Calculated properties

Compound & Space group & Case & Method & Remark & Result \\
\hline
fluorite calcium fluoride & - & interstitial Ni (Niᵢ) & r²SCAN with HSE06 band edges & a lower state may be missing; an unsure finite-size correction; such peaks were too low in GaN & free-to-bound emission peak (radiative electron capture, initial q = +2) 2.83 eV \\
Si cluster model Si(SiH₃)F₂-SiH₃ undergoing Si-Si oxidation by aqueous peroxyacetic acid & - & 3 further explicit waters, etchant at 1 mol/L, multistep oxidation & DLPNO-CCSD(T)/CBS//B3LYP-D4 plus ωB97M-V/SMD solvation & this method missed its lab check; the change with temperature is unreliable & log10(k_Eyring/s⁻¹) per bond at 80 °C with 1 mol/L etchant 2.4 \\
dissociative attachment of a free electron to MoF₄Cl₂ (gas phase, products MoF₄Cl⁻ and Cl) & - & - & B2GP-PLYP-D3(BJ)//ωB97X-D3(BJ) & not checked against measurements & minimum energy thermochemically required for the reaction at 0 K -1.58 eV \\
In-Zn-O in the amorphous phase (In:Zn at. ratio 1:3) & - & O atom (bonded to 2 In and 2 Zn; 3.45 Å from the defect) at interstitial H (charge -1; as a hydroxyl; nearest metals Zn at 2.6 Å, In at 2.7 Å, In at 2.8 Å, Zn at 2.9 Å and Zn at 2.9 Å) & HSE06 on r²SCAN geometries & such values missed their lab check; a learned potential made the glass; it may ionize in a larger cell; metals trap two of the electrons, and in HSE06 such forms are almost never as stable as charge +1 & C_Q(¹⁷O) 2.13 MHz \\
Ir(111) slab with a p(2×2) array of O adatoms in threefold fcc positions (¼ monolayer) & - & surface Ir atom (bonded to 9 Ir, and to N of the adsorbate; 1.1 Å below the adsorbate-free surface's top heavy atom) beside reacted N2O (split into N2 (on Ir) and O (on Ir)), coverage 0.98 per nm² & RPBE ΔSCF on r²SCAN+rVV10 geometries & other products may be lower & iridium 4f7/2 electron binding energy below the Fermi level after calibration against a single experimental peak 60.72 eV; Ir 4f7/2 CLS relative to the substrate component -0.09 eV \\
Li–Ti pair (neutral atoms, isolated) & - & lowest electronic state found, positive if the Ti end is positive & scalar-relativistic r²SCAN & - & μ at 0.3 Å separation 0.25 D; μ at 0.35 Å separation 0.25 D; μ at 0.4 Å separation 0.26 D; μ at 0.45 Å separation 0.26 D; μ at 0.5 Å separation 0.28 D; μ at 0.6 Å separation 2.84 D \\
bare NiAl(110) surface & - & surface Ni atom (bonded to 6 Al and 4 Ni, and to C and S of the adsorbate; 0.1 Å below the adsorbate-free surface's top heavy atom) beside intact adsorbed COS, coverage 1.08 per nm² & r²SCAN+rVV10 & at best metastable, as a reacted form is lower & smallest bond length d(Ni–Al) 2.42 Å; longest Ni–Al bond length 2.71 Å; smallest bonded Ni–Ni distance 2.80 Å; largest bonded Ni–Ni distance 2.88 Å; Ni(surface)-C(adsorbate) bond distance 2.30 Å; Ni(surface)-S(adsorbate) bond distance 2.36 Å \\
amorphous InGaZnO_x (In/Ga/Zn molar ratio 3/1/2) & - & O atom (bonded to 2 In, 1 Ga and 1 Zn; 3.11 Å from the defect) at interstitial H (charge +1; as a hydroxyl; nearest metals Zn at 2.3 Å, Zn at 2.4 Å, In at 2.6 Å, In at 2.6 Å and In at 2.8 Å) & r²SCAN & not checked against measurements; a learned potential made the glass; without the cell's charged background, about 0.2 eV higher per unit of positive charge; with the core hole its sign may differ & initial-state O 1s core-level binding energy shift relative to the O average in the defect-free film 0.11 eV; initial-state oxygen 1s core-electron binding energy minus that of the same atom without the defect -0.20 eV \\
Ni–La pair (neutral atoms, isolated) & - & lowest electronic state found, head-on collision, by centre-of-mass energy & scalar-relativistic MP2 & not checked against measurements; far from CCSD(T), as second order isn't enough & distance of closest approach at 1 eV 1.610 Å; distance of closest approach at 3 eV 1.562 Å; distance of closest approach at 10 eV 1.453 Å \\
the gas-phase reaction InH3 + HF → InH2F + H2 & - & - & transition-state theory on PBE0-D3(BJ) & not checked against measurements; the barrier from the reactants' complex may be much higher & log10 k_eff (s⁻¹) per molecule at 100 Pa co-reactant pressure and 200 °C 3.0; log10 k_eff (s⁻¹) per molecule at 100 Pa co-reactant pressure and 300 °C 3.1; log10 k_eff (s⁻¹) per molecule at 100 Pa co-reactant pressure and 400 °C 3.3 \\
methylated a-SiO₂ slab modeling SiOCH, bearing 2.8 Si-CH₃ groups and 1.4 OH groups per nm² & - & reaction OH* + HexSH → C6H13S* + H2O (HexSH = hexanethiol), 1.45 nm² cell & rev-vdW-DF2//r²SCAN+rVV10 & not checked against measurements; one patch of a glass that a learned potential made; the slab may have a lower form & energy change of reaction from isolated reactants to adsorbed products -0.08 eV; reaction energy including product desorption, relative to the separated reactants 0.25 eV; E_des of the gaseous product 0.33 eV \\
amorphous InGaZnO_x (In/Ga/Zn molar ratio 4/1/1) & - & In atom (neighbours O at 2.09, 2.10, 2.12, 2.16 and 2.22 Å; nearest metal Zn at 3.12 Å; 2.29 Å from the defect) at an O vacancy (charge +2; the missing O was bonded to 4 In; nearest metals In at 2.3 Å, In at 2.3 Å, In at 2.5 Å, In at 2.6 Å and Ga at 3.7 Å) & LAK on r²SCAN geometries & such values missed their lab check, which had only other elements; a learned potential made the glass & QCC C_Q for In-115 345 MHz; quadrupolar asymmetry 0.39 \\
HfSiO4 & I41/amd & vacancy of Hf, net spin 1 μB at charge -1 and 0 μB at charge -2 & HSE & one charge is never the lowest (negative U) & generalised configuration coordinate offset ΔQ between the -1 and -2 charge states 2.67 amu^½ Å; peak atomic displacement for the -1/-2 charge-state pair 0.16 Å \\
amorphous Al₂O₃ with 7.2 OH groups/nm² & - & surface Al atom (bonded to 3 O, and to S of the adsorbate; 1.7 Å below the adsorbate-free surface's top heavy atom) beside reacted atomic S (turned into HOS (with OH from the slab, on Al)), coverage 0.90 per nm² & HSE06 ΔSCF on r²SCAN+rVV10 geometries & its lab check passed, but had no case like this; one small patch, and a learned potential made the glass; the surface is metastable, as it has a lower form; other products may be lower & Al 2p3/2 CLS relative to the substrate component 0.48 eV \\
gas-phase dissociative electron attachment e⁻ + Si(nPr)(OMe) → Si(nPr) + OCH3⁻ & - & - & CCSD(T)//ωB97X-D3(BJ) & not checked against measurements & minimum energy thermochemically required for the reaction at 0 K 3.19 eV \\
SrAl2H2 & P-3m1 & r2SCAN structure & GGA-PBEsol & - & specific Sharvin conductance, (0001) plane 0.0703 ×10¹⁵ S/m²; specific Sharvin conductance, (101̄0) plane 0.0854 ×10¹⁵ S/m²; specific Sharvin conductance, (112̄0) plane 0.0850 ×10¹⁵ S/m²; specific Sharvin conductance, (101̄1) plane 0.0794 ×10¹⁵ S/m² \\
wurtzite Al₀.₈₃Sc₀.₁₇N with 16.7% La on the cation sublattice & - & stress-free, one quasi-random Al32Sc8La8N48 cell, single domain & HSE & not checked against measurements & elastic stiffness C11 236 GPa; elastic stiffness C12 129 GPa; elastic stiffness C13 112 GPa; elastic stiffness C33 234 GPa; elastic stiffness C44 68 GPa \\
(010) face of orthorhombic NiSi (Pnma, b shortest), initially bare, with chlorine adsorbed at an areal density of 3.5 atoms nm⁻² & - & 1.13 nm² cell & r²SCAN+rVV10 & from a provisional projection; the starting surface has a lower form & bond-averaged Cl-Si ICOHP for added Cl atoms with Si coordination number 1 -6.93 eV; mean Cl-Si bond order (ICOBI) for added Cl bonded to 1 Si 0.85 \\
Cu–Ag pair (neutral atoms, isolated) & - & lowest electronic state found, head-on collision, by centre-of-mass energy & scalar-relativistic LDA & not checked against measurements & distance of closest approach at 1000 eV 0.613 Å; distance of closest approach at 3000 eV 0.443 Å \\
(110)-oriented tungsten with 10.6 × 10¹⁴ fluorine atoms/cm² added to its bare surface & - & recoil ejection of F from the surface, kick along the outward normal to the F atom, which has 2 F-W bonds to the surface and is outermost, 0.85 nm² cell at 0 K & r²SCAN molecular dynamics & not checked against measurements & estimated outward kinetic energy Ek retained by the fluorine atom after ejection by a recoil of 5.636 eV 0.28 eV; estimated outward kinetic energy Ek retained by the fluorine atom after ejection by a recoil of 7.716 eV 2.31 eV \\
the reaction Al(hfac)(CH3)2* → Al(CH3)2* + hfac* on Rh(111) & - & hfac: hexafluoroacetylacetonate & harmonic transition-state theory on r²SCAN+rVV10//rev-vdW-DF2 & the same calculation in rev-vdW-DF2 missed its lab check on barriers; a bond is so stretched that an adsorbate may be little more than its pieces; DFT didn't follow the whole path; the slab's lower magnetic state isn't used & base-10 logarithm of the forward reaction rate constant in s⁻¹ at 200 °C 1.3; base-10 logarithm of the forward reaction rate constant in s⁻¹ at 300 °C 3.5; base-10 logarithm of the forward reaction rate constant in s⁻¹ at 400 °C 5.1 \\
gaseous MnMe2 & - & name: dimethylmanganese & r²SCAN-D4//ωB97X-D3(BJ) & - & first vertical ionization energy 8.31 eV \\
the gas-phase reaction Ru(EtCp)Et(CO)2 → Ru(EtCp)H(CO)2 + C2H4 & - & - & transition-state theory on PBE0-D3(BJ) & not checked against measurements & decadic logarithm of k∞ in s⁻¹ at a temperature of 200 °C -8.6; decadic logarithm of k∞ in s⁻¹ at a temperature of 300 °C -4.7; decadic logarithm of k∞ in s⁻¹ at a temperature of 400 °C -1.9 \\
hcp Ru (112̄4)[11̄00] symmetrical tilt grain boundary containing W & - & substituting for Ru, 3.1 solute atoms per nm² & PBEsol + Landauer transport & the same calculation in r2SCAN missed its lab check on pure metals' clean boundaries; may not be converged & ΔγGB (specific resistance change from the clean GB) 0.004 fΩ m²; specific resistance 0.745 fΩ m²; 1 − T̄ (T̄ = mean electron transmission probability) 56.6 %; G/A (Landauer) 0.7598 ×10¹⁵ S/m² \\